DFT results

With HSE06-D3(BJ)//r²SCAN+rVV10, we obtain for the etch step (*O)SiF3 + HF(g) + H2O(g) → *OH + H2O(g) + SiF4(g) (HF breaking the last Si-O back bond, with H2O as the proton's relay; once the site has reacted with 2 HF) on amorphous SiO2 with 4.1 F per nm² (at the Si that starts bonded to F at 1.56, F at 1.57, F at 1.57 and O at 1.60 Å, whose 1.60 Å bond breaks, 1.45 nm² cell) (remark: not checked against measurements; one patch of a glass that a learned potential made; one site of one small amorphous model; the surface is metastable, as it has a lower form) a pre-reaction coadsorption energy of the two molecules (negative values indicate binding) of -1.09 eV, a reaction energy from separated reactants to separated products of 0.04 eV, a reaction energy before product desorption (relative to isolated reactants) of -0.80 eV and an E_des (both gaseous products together) of 0.85 eV.
With r²SCAN+rVV10, we obtain for monoclinic P21/c Hf₀.₅Zr₀.₅O₂ co-doped with Y (6.25%) and P (6.25%) on the cation sublattice (stress-free, one quasi-random Hf14Zr14Y2P2O64 cell) an average Bader charge of Y of 2.24 e, an average Bader charge of Hf of 2.72 e, an average Bader charge of Zr of 2.68 e, an average Bader charge of P of 3.86 e and an average Bader charge of O of -1.37 e.
With PBEsol on HSE06 geometries, we obtain for K on Ga's site in β-Ga2O3 (C2/m) (charge -1, spin 1/2, on the Ga site with 6 O at a mean 2.00 Å, about C1 symmetry, nucleus: Ga with 6 O at 1.93 to 2.08 Å, 3.26 Å from the atom with the most spin) (remark: this charge is never the stable one) a ⁶⁹Ga nuclear quadrupole coupling eQV_zz/h of 9.74 MHz and a spin-up minus spin-down electron count in the atom's Voronoi cell of -0.001 electrons.
With detailed balance with unit sticking on rev-vdW-DF2, we obtain for Ni(Me-amd)2 adsorbed on Al-terminated NiAl(100) (Me-amd: N,N'-dimethylacetamidinate) (remark: this method missed its lab check on binding energies; some starts fell apart, so it may be short-lived) a log10(k_des/s⁻¹) at 200 °C of -43.5, a log10(k_des/s⁻¹) at 300 °C of -31.8 and a log10(k_des/s⁻¹) at 400 °C of -23.6.